Calculated properties

With r2SCAN+rVV10, we obtain for Mo_3 cluster on the clean GaN(101̄0) surface (remark: this method missed its lab check; reactions weren't searched for, so a lower one may exist) an energy difference E(surface bonds broken) − E(lowest intact form) of -0.84 eV. Calculations on Zn at the Si position (Zn_Si) in alpha-quartz silicon dioxide with HSE06 hybrid DFT yield a zero-phonon line for electron capture in charge state -1 of 4.61 eV, a lattice reorganization energy λ (e⁻ capture, initial q = -1) of 0.92 eV, an average phonon energy for electron capture in charge state -1 of 104 meV, a lower-bound Huang-Rhys factor for capture of an electron by the defect with charge -1 of 8.9, a classical nonradiative multiphonon (NMP) barrier for electron capture in charge state -1 of 3.68 eV and a luminescence band maximum for radiative capture of an electron by the defect with charge -1 of 3.69 eV. Calculations on the gas-phase reaction Al(N(CH3)2)2(dmap) → Al(CH3N(CH2)CH2CH(CH3)O)(N(CH3)2) + HN(CH3)2 (dmap: 1-dimethylamino-2-propoxide) with ωB97M-V//PBE0-D3(BJ) (remark: this method missed its lab check on main-group barriers; the saddle lies below the separated products) yield a one-step enthalpy of activation, 298 K of 167.7 kJ/mol. With optB86b-vdW, we obtain for a stack of α-In2Se3 (fourfold side down), α-In2Se3 (fourfold side up) and α-In2Se3 (fourfold side down) (bottom to top) in AbBcA CbAaC BcCaB stacking (stacking sequence read from the bottom up, capital letters denote anions) (remark: not checked against measurements) a lattice constant (fixed at the monolayer value) of 4.047 angstrom, an E_b per interface of 19.45 meV Å⁻², an electrostatic potential difference (vacuum above minus vacuum below) of -1196.5 mV and a 2D electric polarization along the upward surface normal of -10.594 pC/m. With HSE06 ΔSCF on r2SCAN geometries, we obtain for a C interstitial defect (Cᵢ) in elemental silicon-I (charge 0, atom: Si with 4 Si at 2.33 to 2.36 Å, 3.3 Å from the defect) (remark: such values missed their lab check; one k-point can split like atoms by about 0.3 eV; the frozen core may make Si's shifts 10 to 20% too large) a Si 2p core-electron binding energy shift (ΔCEBE) relative to the pristine lattice of -0.25 eV. With RPBE + defect scattering theory, we obtain for a N interstitial defect (Nᵢ) in W₅Si₃ (pentatungsten trisilicide) (I4/mcm, No. 140) (remark: not checked against measurements; spin-orbit coupling would change it) a direction-averaged residual resistivity per atomic percent in the dilute limit of 40.8 μΩ cm per at.%. With ωB97M-V/C-PCM//B3LYP-D4, we obtain for the aqueous cleavage of the Si-C bond of Si(CH3)3-CH3 (a cluster model of a low-k organosilicate) by HF (3 further explicit waters, etchant at 1 mol/L, direct path with no adduct) (remark: this method missed its lab check) a ΔG‡ at 25 °C (maximum rise in G from the reactants or any prior minimum) of 176.7 kJ/mol and a log10 of the per-bond transition state theory rate in s⁻¹ at 25 °C in 1 M etchant of -18.2. Calculations on a Ga atom (neighbours O at 1.89, 1.95, 1.96 and 2.00 Å; H at 1.69 Å; nearest metal In at 2.96 Å; 1.69 Å from the defect) at an O vacancy holding two H (charge 0; as two H on metals; the missing O was bonded to 2 In, 1 Ga and 1 Zn; nearest metals Zn at 1.9 Å, In at 2.2 Å, Ga at 2.3 Å, In at 2.6 Å and Zn at 3.1 Å) in amorphous phase of In-Ga-Zn-O with 2:1:2 cation stoichiometry with LAK ΔSCF on r2SCAN geometries (remark: not checked against measurements; a learned potential made the glass; includes a lasting rearrangement of the glass) yield a Ga 2p core-level shift (CLS) from the mean Ga binding energy in the pristine film of 0.17 eV. Calculations on CO₂* on Si-terminated TaSi₂(101̄2) with detailed balance with unit sticking on optB88-vdW//rev-vdW-DF2 (remark: the same calculation in rev-vdW-DF2 missed its lab check on binding energies; the surface itself rearranges; some starts fell apart, so it may be short-lived) yield a base-10 logarithm of the desorption rate constant in s⁻¹ at 200 °C of 9.4, a base-10 logarithm of the desorption rate constant in s⁻¹ at 300 °C of 10.7 and a base-10 logarithm of the desorption rate constant in s⁻¹ at 400 °C of 11.5. Calculations on gaseous Ta(O)Me3⁺ (doublet, cation of: trimethyloxotantalum) with ωB97X-D3(BJ) yield a Ta-O internuclear distance of 1.684 angstrom, a shortest central atom–ligand distance d(Ta–C) of 2.102 angstrom, a center-to-ligand d_max(Ta–C) of 2.443 angstrom, a minimum bond angle θ(C–Ta–C) of 105 °, a ∠(C–Ta–C)_max of 118 ° and a C-Ta-O bond angle (min.) of 103 °. With rev-vdW-DF2//r2SCAN+rVV10, we obtain for the reaction MoCl3* → MoCl2* + Cl* (further dissociation; following MoCl5 → MoCl4* + Cl* and then MoCl4* → MoCl3* + Cl*; the grafted Mo is bonded to four Cu of the surface) on bare Cu(111) (0.88 nm² cell) (remark: not checked against measurements) a reaction energy (negative = exothermic) of 0.36 eV and a reaction energy for forming the product at the most favourable site found of 0.22 eV. With PBEsol + Landauer transport, we obtain for 6 atomic planes of cubic (rock-salt) TiN(001) sandwiched between two fcc Cu(111) electrodes (written from the bottom layer up, lattice-matched with 5:3:5 surface cells, strains up to 2.3%, close-packed rows misoriented by 14° at the lower interface and 14° at the upper, upper lead in the same crystal orientation as the lower) (remark: the same calculation in r2SCAN missed its lab check on sharp joins of pure metals; an idealized interface) an areal resistance of 2.34 fΩ m², a R̄ of 72.3 % and a specific Landauer conductance (per unit area) of 0.3090 ×10¹⁵ S/m². With PBEsol on r2SCAN+rVV10 geometries, we obtain for a free-standing wurtzite (P6_3mc) AlN(112̄0) slab with 10 cation layers (with 3 adsorbed HF per face in a 27 Å² surface unit cell) (remark: not checked against measurements) a surface energy per unit area (mean of both faces, relative to the crystal and free HF at 0 K) of -1.71 J m-2, a total energy minus the energies of bulk wurtzite (B4, P63mc) and isolated HF at 0 K of -284.7 meV per cation and a mean HF uptake energy per molecule, relative to the adsorbate-free film (negative if downhill) of -2.307 eV. Calculations on the reaction Ta(N(CH3)2)2(NH3)* → Ta(N(CH3)2)2(NH2)* + H* on N-terminated ε-TaN(10-11) with harmonic transition-state theory on r2SCAN+rVV10//rev-vdW-DF2 (remark: the same calculation in rev-vdW-DF2 missed its lab check on barriers) yield a decadic logarithm of the forward rate coefficient in s⁻¹ at 200 °C of 6.9, a decadic logarithm of the forward rate coefficient in s⁻¹ at 300 °C of 7.9, a decadic logarithm of the forward rate coefficient in s⁻¹ at 400 °C of 8.6 and a log10 of the reverse rate coefficient in s⁻¹ per surface site at 300 °C, for unit coverages of the reacting species of -4.6. Calculations on the vapor-phase conversion of MoCl₄ and BH₃ into MoHCl₃ and BH₂Cl by exchange of ligands with ωB97X-D3(BJ) yield a r(Mo–Cl) of the reacting bond in the first reactant of 2.22 angstrom, a BO_Mayer(Mo–Cl) of the reacting bond in reactant 1 of 1.12, a Mo Hirshfeld charge (first reactant) of 0.61 e, a reacting B-H bond distance in reactant 2 of 1.20 angstrom, a Mayer bond order of the reacting B-H bond in the second reactant of 0.98 and a boron partial charge in reactant 2 (Hirshfeld scheme) of 0.18 e. Calculations on the reaction Al-O + H2O → Al-OH + H-O of one molecule with one Al-O bond in a-Al₂SiO₅ (one typical reaction site, bond length 1.87 Å, first shell of the attacked Al: 5 O, of the leaving O: 4 Al at 84°, 123° and 138° to the bond) with PBE0-D3(BJ) on r2SCAN+rVV10 geometries (remark: barely checked against measurements; a learned potential made the glass; other bonds change too; probably about 0.2 eV too low, to judge by coupled cluster on molecules; the search is unsure in glasses with a metal; the highest of 2 saddles; includes the molecule's move from another atom, where it may react more easily) yield an activation barrier ΔE‡ referenced to the molecule's most stable precursor state at the bond of 2.18 eV.